Crystal; Space group; Case; Theory; Bulk modulus [GPa]
ordered MgSi0.5Ge0.5PAs; P1; 58% unlike-species pairs, P1 ordering; PET-OMat-S+D3(BJ) (machine-learned potential); 65